Simulation summary

rev-vdW-DF2 on r²SCAN+rVV10 geometries gives the reaction Si-O + H2O → Si-OH + H-O of one molecule with one Si-O bond in Zn₂SiO₄ with an amorphous structure (for one 1.6 Å Si–O bond chosen for a low-energy transition state, attacked Si bonded to 4 O, leaving O bonded to 1 Si and 1 Zn with a bond angle of 109°) (remark: not checked against measurements; a learned potential made the glass; other bonds change too; the search is unsure in glasses with a metal) a pre-reactive complex energy relative to the separated reactants (free molecule and empty glass) of -0.74 eV.

r²SCAN on r²SCAN+rVV10 geometries gives the reaction Si-C + H2O → Si-OH + H-C of one molecule with one Si-C bond in hydrogenated amorphous silicon carbonitride (SiCN:H) with 39% H (modelled as Si36N22C28H54) (at one 1.85 Å bond picked as typical, with the attacked Si bonded to 1 H, 1 N and 2 C, and the leaving C to 1 H and 3 Si at angles of 106°, 110° and 116° to the bond) (remark: not checked against measurements; the glass is a bond-switching model) a pre-reactive complex energy relative to the separated reactants (free molecule and empty glass) of -0.48 eV.

rev-vdW-DF2 on r²SCAN+rVV10 geometries gives the reaction B-O + H2O → B-OH + H-O of one molecule with one B-O bond in borophosphosilicate glass with three B and two P to 14 Si (modelled as Si28B6P4O75) (at one 1.35 Å bond picked as typical, with the attacked B bonded to 3 O, and the leaving O to 1 B and 1 Si at an angle of 142° to the bond) (remark: not checked against measurements; the glass is a bond-switching model) a pre-reactive complex energy relative to the separated reactants (free molecule and empty glass) of -0.46 eV.

r²SCAN on r²SCAN+rVV10 geometries gives the reaction Si-CH3 + H2O → Si-OH + CH4 of one molecule with one Si-CH3 bond in porous OSG (SiCOH) with CH3/Si = 2/3 (Si₂₇C₁₈O₄₅H₅₄ cell) (single site chosen for a low-energy transition state: bond length 1.84 Å, Si under attack with 3 O and 1 C neighbors, departing C with 3 H and 1 Si neighbors and angles to the bond of 110°, 111° and 111°) (remark: not checked against measurements; the glass is a bond-switching model; includes a lasting rearrangement of the glass) a pre-reactive complex energy relative to the separated reactants (free molecule and empty glass) of -0.25 eV.

r²SCAN on r²SCAN+rVV10 geometries predicts that the reaction B-N + H2O → B-OH + H-N of one molecule with one B-N bond in amorphous SiBCN with 8 at.% H (Si₂₈B₂₄N₅₄C₈H₁₀ model) (reaction at one typical bond 1.49 Å long, with 2 N and 1 C around the attacked boron and 1 B and 2 Si around the outgoing nitrogen, whose remaining bonds lie 104° and 129° from the reacting bond) (remark: not checked against measurements; the glass is a bond-switching model; this glass's gap and easiest reactions may be those of defects) has a pre-reactive complex energy relative to the separated reactants (free molecule and empty glass) of -0.53 eV.

PBE0-D3(BJ) on r²SCAN+rVV10 geometries gives the reaction Si-CH3 + NH3 → Si-NH2 + CH4 of one molecule with one Si-CH3 bond in organosilica glass (SiCOH) with Si:CH3 = 3:1 (model composition Si₃₀C₁₀O₅₅H₃₀) (a single typical 1.83 Å bond between the attacked Si (bound to 3 O, 1 C) and the leaving C (bound to 3 H, 1 Si, angles to the bond 110°, 111°, 111°)) (remark: not checked against measurements; the glass is a bond-switching model) a pre-reactive complex energy relative to the separated reactants (free molecule and empty glass) of -0.39 eV.

r²SCAN on r²SCAN+rVV10 geometries predicts that the reaction Si-N + H2 → Si-H + H-N of one molecule with one Si-N bond in amorphous SiOCN with 11 at.% H (Si₄₀O₄₀N₁₈C₁₀H₁₄ model) (cleavage of one typical 1.71 Å bond between the attacked Si (bonded to 1 O, 3 N) and N (bonded to 3 Si, at 117° and 135° to the cleaved bond)) (remark: not checked against measurements; the glass is a bond-switching model) has a pre-reactive complex energy relative to the separated reactants (free molecule and empty glass) of 1.59 eV.

rev-vdW-DF2 on r²SCAN+rVV10 geometries predicts that the reaction Si-N + HF → Si-F + H-N of one molecule with one Si-N bond in silicon-rich hydrogenated amorphous silicon nitride (SiN:H) with 13% H (modelled as Si52N56H16) (at one 1.79 Å bond picked for a low product, with the attacked Si bonded to 3 N and 1 Si, and the leaving N to 3 Si at angles of 111° and 128° to the bond) (remark: not checked against measurements; the glass is a bond-switching model) has a pre-reactive complex energy relative to the separated reactants (free molecule and empty glass) of -0.21 eV.

rev-vdW-DF2 on r²SCAN+rVV10 geometries predicts that the reaction Si-O + HF → Si-F + H-O of one molecule with one Si-O bond in normal-density SiO₂ continuous random network generated by bond switching (a single typical 1.63 Å bond between the attacked Si (bound to 4 O) and the leaving O (bound to 2 Si, bond angle 130°)) (remark: not checked against measurements; the glass is a bond-switching model) has a pre-reactive complex energy relative to the separated reactants (free molecule and empty glass) of -0.39 eV.

r²SCAN on r²SCAN+rVV10 geometries predicts that the reaction Si-O + HBr → Si-Br + H-O of one molecule with one Si-O bond in glassy phosphosilicate network of composition Si₃₂P₄O₇₄ with 0.125 P atoms per Si (a single typical 1.62 Å bond between the attacked Si (bound to 4 O) and the leaving O (bound to 2 Si, bond angle 148°)) (remark: not checked against measurements; the glass is a bond-switching model) has a pre-reactive complex energy relative to the separated reactants (free molecule and empty glass) of 1.30 eV.

r²SCAN+rVV10 gives the reaction Si-O + HF → Si-F + H-O of one molecule with one Si-O bond in MgSiO₃ with an amorphous structure (at a representative 1.61 Å Si–O bond, with the attacked Si coordinated by 4 O, and the leaving O by 2 Si and 1 Mg at 126° and 130° to that bond) (remark: not checked against measurements; a learned potential made the glass; other bonds change too; the search is unsure in glasses with a metal) a pre-reactive complex energy relative to the separated reactants (free molecule and empty glass) of -0.26 eV.

PBE0-D3(BJ) on r²SCAN+rVV10 geometries gives the reaction Si-N + HF → Si-F + H-N of one molecule with one Si-N bond in amorphous Si4O5N2 (at one 1.84 Å bond picked for a low product, with the attacked Si bonded to 3 O and 1 N, and the leaving N to 3 Si at angles of 110° and 142° to the bond) (remark: not checked against measurements; a learned potential made the glass) a pre-reactive complex energy relative to the separated reactants (free molecule and empty glass) of -0.02 eV.

PBE0-D3(BJ) on r²SCAN+rVV10 geometries predicts that the reaction Si-Si + HCl → Si-Cl + H-Si of one molecule with one Si-Si bond in a-SiC:H (42 at.% H, Si₄₀C₄₄H₆₀) (for cleavage of one typical 2.39 Å bond between the Si under attack (bound to 1 H, 2 C, 1 Si) and the departing Si (bound to 2 C, 2 Si, at 95°, 115° and 130° to that bond)) (remark: not checked against measurements; the glass is a bond-switching model) has a pre-reactive complex energy relative to the separated reactants (free molecule and empty glass) of 0.29 eV.

rev-vdW-DF2 on r²SCAN+rVV10 geometries gives the reaction Zr-O + H2O → Zr-OH + H-O of one molecule with one Zr-O bond in Zr₂Al₂O₇ with an amorphous structure (attack on Zr bonded to 8 O, cleaving one typical 2.06 Å bond to O that links 3 Zr, at 111° and 121° to that bond) (remark: not checked against measurements; a learned potential made the glass; other bonds change too; the search is unsure in glasses with a metal) a pre-reactive complex energy relative to the separated reactants (free molecule and empty glass) of 0.82 eV.

r²SCAN+rVV10 predicts that the reaction Si-H + H2 → Si-H + H2 of one molecule with one Si-H bond in hydrogenated amorphous silicon, with 10% H (modelled as H12Si108) (at one 1.5 Å bond picked as typical, with the attacked Si bonded to H at 1.50, Si at 2.33, Si at 2.35 and Si at 2.48 Å, and the leaving H to 1 Si) (remark: not checked against measurements; a learned potential made the glass; some cells of the glass have a lower form) has a pre-reactive complex energy relative to the separated reactants (free molecule and empty glass) of 0.13 eV.

r²SCAN+rVV10 predicts that the reaction Si-N + NH3 → Si-NH2 + H-N of one molecule with one Si-N bond in hydrogenated amorphous silicon nitride (a-SiN:H, 20 at.% H, Si₄₄N₆₂H₂₆ supercell) (one reaction site chosen for its low-lying saddle point, scissile bond 1.78 Å, target Si with a first shell of 1 H and 3 N, leaving N shared by 3 Si at 107° and 120° to the scissile bond) (remark: not checked against measurements; the glass is a bond-switching model) has a pre-reactive complex energy relative to the separated reactants (free molecule and empty glass) of 0.27 eV.